{"compound": "CdInF₃", "space_group": "Pm3̄m", "system": "on the lattice of InZnF3", "method": "GW (G0W0@r²SCAN)", "computed smallest direct gap [eV]": 5.192}
{"compound": "CoKTe₂", "space_group": "R3m", "method": "HSE06", "computed smallest direct gap [eV]": 1.529, "hole mass (harmonic mean over directions) [m_e]": 0.361}